First-principles data

Crystal	Symmetry	System	Functional	Remark	Result
rhombohedral C3Ta4	R3m	neutral C vacancy defect (site 1 of 3), supercell of 28 atoms, under carbon-rich conditions	SevenNet-0 (machine-learned potential)	-	defect formation energy 1.05 eV
CuPt-type AlInP2(11-20) slab	-	t_film = 6.0 Å	DFT (PBE)	doubtful: it includes the strain energy of another functional's geometry	E_surf 0.74 J m-2
tetragonal AgCuIn2S4(100) slab	I-4	t_film = 14.0 Å	r2SCAN meta-GGA	-	electron affinity χ 4.13 eV
rhombohedral GaInTe2	R-3m	neutral Te vacancy defect, periodic cell with 28 atoms	DFT (PBEsol)	doubtful	mean density of states in a window of roughly ±0.4 eV centred on E_F 0.424 states/eV per atom